Formula  Space group  Case  Method  Remark  Result
SrPtIn2  Cmcm  relaxed using the r2SCAN functional, a the shortest axis and b the longest  r2SCAN with spin–orbit coupling + Boltzmann transport with a constant mean free path  not checked against measurements  transverse Lorentz-force magnetoresistance Δρ/ρ (mean over three axes, B × MFP = 100 T nm) 2.3 %; transverse Lorentz-force magnetoresistance Δρ/ρ (mean over three axes, B × MFP = 1000 T nm) 64 %; longitudinal Lorentz-force magnetoresistance Δρ/ρ0 (three-axis mean, B × mean free path = 100 T nm) 0.50 %; longitudinal Lorentz-force magnetoresistance Δρ/ρ0 (three-axis mean, B × mean free path = 1000 T nm) 11 %
Sn_In + H near the interface of amorphous HfO2 on amorphous In2O3  -  z = 0.3 Å into amorphous In2O3, with z = 0 at interface 1  HISS  one site in one model; one charge is only metastable; the glass itself may hold the carrier; its depth differs with its charge; the same calculation in HSE06 missed its lab check  E(+2/0) − EV, with EV of amorphous In2O3 3.65 eV